Calculated properties

Calculations on GdHgGa (P6_3/mmc) (+1% uniaxial strain parallel to [1-100]) with PET-OMat-S (machine-learned potential) yield a strain energy per atom of 0.670 meV per atom and a tension-positive uniaxial stress of 0.801 GPa.
With SevenNet-l3i5 (machine-learned potential), we obtain for Cu2HgSiSeS2Te (Cm) (+2% uniaxial strain parallel to [001]) a strain energy per atom of 1.280 meV per atom and a tension-positive uniaxial stress of 0.927 GPa.
Calculations on ZrAu3 (Pmmn) (+3% biaxial (010) strain at constant perpendicular cell length) with MACE-MPA-0 (machine-learned potential) yield a strain energy per atom of 31.89 meV per atom and a mean in-plane stress σ∥ (positive = tensile) of 8.402 GPa.
Calculations on Fe7Ni (Pmmm) (+2% biaxial (100) strain at constant perpendicular cell length) with EAM (force field) yield a strain energy per atom of 10.81 meV per atom and a mean in-plane stress σ∥ (positive = tensile) of 7.275 GPa.
Calculations on ScPb2TaO6 (P4/mbm) (ε = -3% along [100], all other strain components zero) with DFT (PBEsol) yield a strain energy per atom of 11.79 meV per atom and a tension-positive uniaxial stress of -9.249 GPa.
Calculations on Mg2Hg3Zn2Te7 (R3m) (-2.25% biaxial (10-10) strain at constant perpendicular cell length) with r2SCAN meta-GGA yield a strain energy per atom of 10.84 meV per atom and a mean in-plane stress σ∥ (positive = tensile) of -2.421 GPa.
Calculations on VCrPt6 (P4/mmm) (-0.75% biaxial strain in the (001) plane) with MACE-MPA-0 (machine-learned potential) yield a strain energy per atom of 1.898 meV per atom and a mean in-plane stress σ∥ (positive = tensile) of -2.735 GPa.
With PET-OMat-S (machine-learned potential), we obtain for Fe3Al (Fm-3m) (-2.4% uniaxial strain along [111]) a strain energy per atom of 6.524 meV per atom and a tension-positive uniaxial stress of -7.679 GPa.
Calculations on Cu3Ag3In2 (R-3m) (-1.5% isotropic strain within the (10-10) plane) with r2SCAN meta-GGA (remark: doubtful) yield a strain energy per atom of 2.748 meV per atom.
With PET-OMat-S (machine-learned potential), we obtain for Cr3Si-type V3Pt (-2% isotropic strain within the (001) plane) a strain energy per atom of 14.90 meV per atom and a mean in-plane stress σ∥ (positive = tensile) of -8.936 GPa.
Calculations on ScAg3As2O8 (C2/m) (+0.8% isotropic strain within the (100) plane) with r2SCAN meta-GGA yield a strain energy per atom of 0.506 meV per atom and a mean in-plane stress σ∥ (positive = tensile) of 0.987 GPa.
Calculations on C14 TiCr2 (-3% isotropic strain within the (0001) plane) with PET-OMat-S (machine-learned potential) yield a strain energy per atom of 21.92 meV per atom and a mean in-plane stress σ∥ (positive = tensile) of -9.259 GPa.
With PET-OMAD-S (machine-learned potential), we obtain for Cu2CdGeTe4 (I-42m) (+2.4% biaxial (001) strain at constant perpendicular cell length) a strain energy per atom of 10.71 meV per atom and a mean in-plane stress σ∥ (positive = tensile) of 2.415 GPa.
With PET-OMAD-S (machine-learned potential), we obtain for Sr3SiO (Pnma) (strained +2.25% in shear between [010] and [001]) a strain energy per atom of 1.479 meV per atom and a τ_shear of 0.806 GPa.
Calculations on ordered MoSe0.25Te1.75 (P3m1) (-3.6% biaxial (0001) strain at constant perpendicular cell length) with rev-vdW-DF2 yield a strain energy per atom of 36.10 meV per atom and a mean in-plane stress σ∥ (positive = tensile) of -6.840 GPa.
With CHGNet 0.3.0 (machine-learned potential), we obtain for MnAl (Pm-3m) (-1.5% uniaxial strain along [111]) a strain energy per atom of 1.017 meV per atom and a tension-positive uniaxial stress of -1.838 GPa.